DFT results

reaction Ir(Cp)* → Ir(cyclo[CCHCHCHCH])* + H* on Al/Ir-terminated IrAl(110)
functional: harmonic transition-state theory on rev-vdW-DF2
remark: this method missed its lab check on barriers
200 °C forward rate constant, log10(k/s⁻¹): 1.3
300 °C forward rate constant, log10(k/s⁻¹): 3.1
400 °C forward rate constant, log10(k/s⁻¹): 4.4
lg(k_rev/s⁻¹) at 300 °C, site-normalised, unit coverages: 4.6

reaction Rh(CH2CHCHCH2)(Cp)* + O* → Rh(CH2CHCHCH)(Cp)* + OH* on Rh(111)
functional: harmonic transition-state theory on r2SCAN+rVV10//rev-vdW-DF2
remark: the same calculation in rev-vdW-DF2 missed its lab check on barriers; the slab's lower magnetic state isn't used
200 °C forward rate constant per site at unit coverages, log10(k/s⁻¹): -2.6
300 °C forward rate constant per site at unit coverages, log10(k/s⁻¹): 0.1
400 °C forward rate constant per site at unit coverages, log10(k/s⁻¹): 2.0
lg(k_rev/s⁻¹) at 300 °C, site-normalised, unit coverages: -3.9

loss of one O atom from adsorbed MoOCl4 to the Mo(321) surface, leaving MoCl4* and O*
functional: harmonic transition-state theory on r2SCAN+rVV10//rev-vdW-DF2
remark: the same calculation in rev-vdW-DF2 missed its lab check on barriers; it probably has a faster way to split; only an estimate, as no saddle converged; further bonds break past the saddle
200 °C forward rate constant, log10(k/s⁻¹): 9.2
300 °C forward rate constant, log10(k/s⁻¹): 9.8
400 °C forward rate constant, log10(k/s⁻¹): 10.2
lg(k_rev/s⁻¹) at 300 °C, site-normalised, unit coverages: 3.0
log10 of the reaction probability per incident gas molecule at 300 °C: 0.0

elementary step cyclo[C(CC)CCC(CH)CHCH]* + O* -> cyclo[C(C)CCC(CC)CHCH]* + OH* on the Ru(10-15) surface
functional: harmonic transition-state theory on RPBE//rev-vdW-DF2
200 °C forward rate constant per site at unit coverages, log10(k/s⁻¹): -4.0
300 °C forward rate constant per site at unit coverages, log10(k/s⁻¹): -0.9
400 °C forward rate constant per site at unit coverages, log10(k/s⁻¹): 1.2
lg(k_rev/s⁻¹) at 300 °C, site-normalised, unit coverages: 3.1

SiH4* dissociation to SiH3* and H* on CH3CH(CH3)O-precovered (4.4 nm⁻²), Si-terminated C54-TiSi2(111), 1.36 nm² surface supercell
functional: harmonic transition-state theory on RPBE//rev-vdW-DF2
remark: the surface itself rearranges; the layer rearranges into a lower form than its reference; an adsorbed state may be short-lived; it may split as it lands; the layer has a lower arrangement that the search missed; counts from the reactant's rearranged layer; the top may be too high, as its layer is in a higher form than the reactant's; the search may have missed a lower arrangement of the layer
200 °C forward rate constant, log10(k/s⁻¹): -5.4
300 °C forward rate constant, log10(k/s⁻¹): -2.8
400 °C forward rate constant, log10(k/s⁻¹): -0.9

dissociation of adsorbed Co(PF3) into adsorbed Co and adsorbed PF3 on the mixed Al/Co-terminated CoAl(110) surface
functional: harmonic transition-state theory on RPBE//rev-vdW-DF2
remark: the saddle has no imaginary mode on a rigid slab; an earlier saddle may be higher; the saddle is mainly another motion than the bond's breaking
200 °C forward rate constant, log10(k/s⁻¹): 13.0
300 °C forward rate constant, log10(k/s⁻¹): 13.1
400 °C forward rate constant, log10(k/s⁻¹): 13.1

loss of one Cl atom from adsorbed BCl2 to the Cu(111) surface, leaving BCl* and Cl*
functional: harmonic transition-state theory on optB88-vdW//rev-vdW-DF2
remark: the same calculation in rev-vdW-DF2 missed its lab check on barriers
200 °C forward rate constant, log10(k/s⁻¹): 9.8
300 °C forward rate constant, log10(k/s⁻¹): 10.3
400 °C forward rate constant, log10(k/s⁻¹): 10.6
lg(k_rev/s⁻¹) at 300 °C, site-normalised, unit coverages: 7.4

the reaction Ta(CH3)3Cl2* + AlH(CH3)2* → Ta(CH3)3Cl* + AlH(CH3)2Cl* on Al-terminated Al3Ta(110)
functional: harmonic transition-state theory on RPBE//rev-vdW-DF2
remark: an adsorbed state has a lower form, perhaps behind a barrier; DFT didn't follow the whole path
200 °C forward rate constant per site at unit coverages, log10(k/s⁻¹): 1.5
300 °C forward rate constant per site at unit coverages, log10(k/s⁻¹): 3.4
400 °C forward rate constant per site at unit coverages, log10(k/s⁻¹): 4.7

the reaction Ta(NH3)Cl5* → TaCl5* + NH3* on N-terminated ε-TaN(10-11)
functional: harmonic transition-state theory on r2SCAN+rVV10//rev-vdW-DF2
remark: the same calculation in rev-vdW-DF2 missed its lab check on barriers; the barrier may be far too high, as the path may not begin at the reactant's lowest pose; only an estimate, as no saddle converged
200 °C forward rate constant, log10(k/s⁻¹): 9.8
300 °C forward rate constant, log10(k/s⁻¹): 10.3
400 °C forward rate constant, log10(k/s⁻¹): 10.6
lg(k_rev/s⁻¹) at 300 °C, site-normalised, unit coverages: 1.3

*Ti(C2H4)I3 → *TiI3 + *C2H4 on the Al-terminated (110) facet of Al3Ti
functional: harmonic transition-state theory on RPBE//rev-vdW-DF2
remark: the program warned about an electronic state
200 °C forward rate constant, log10(k/s⁻¹): 9.7
300 °C forward rate constant, log10(k/s⁻¹): 10.4
400 °C forward rate constant, log10(k/s⁻¹): 10.8
lg(k_rev/s⁻¹) at 300 °C, site-normalised, unit coverages: 11.2

cleavage of hydrogen from surface-bound SiHBr, with SiBr and H both staying adsorbed, on tetragonal WSi2(112) terminated by silicon
functional: harmonic transition-state theory on RPBE//rev-vdW-DF2
remark: the surface itself rearranges; the barrier may be too low, as DFT didn't follow the whole path
200 °C forward rate constant, log10(k/s⁻¹): 6.9
300 °C forward rate constant, log10(k/s⁻¹): 7.9
400 °C forward rate constant, log10(k/s⁻¹): 8.7

the reaction MoF5* + H* → MoF4* + HF* on Si-terminated hexagonal MoSi2(10-11)
functional: harmonic transition-state theory on rev-vdW-DF2
remark: this method missed its lab check on barriers; the surface itself rearranges
200 °C forward rate constant per site at unit coverages, log10(k/s⁻¹): -3.7
300 °C forward rate constant per site at unit coverages, log10(k/s⁻¹): -0.6
400 °C forward rate constant per site at unit coverages, log10(k/s⁻¹): 1.5
lg(k_rev/s⁻¹) at 300 °C, site-normalised, unit coverages: 5.4